{"formula": "Na₂NpO₄", "sg": "Cmmm", "xc": "DFT-r2SCAN", "density [g/cm³]": 5.17, "energy above competing phases [meV/atom]": 51, "cohesive energy [eV/atom]": 5.18}